Formula & System & Functional & Result \\
\hline
gaseous Sn(SMe)4 & name: tetrakis(methanethiolato)tin & ωB97X-D3(BJ) & Sn-S distance (center to ligand) 2.364 Å; smallest S-Sn-S angle 107 degrees; largest S-Sn-S angle 111 degrees \\
gaseous Sn(SH)2⁺ & doublet, cation of: bis(sulfanyl)tin & ωB97X-D3(BJ) & Sn-S distance (center to ligand) 2.330 Å; S-Sn-S angle 114 degrees \\